Calculated properties

When the point defect W_Ti[0] in Ti2WHfO8 (C2/m) (36-atom simulation cell) is calculated with HSE03, the net spin moment of the cell is 8 μB and the largest spin moment on one atom is 0.929 μB.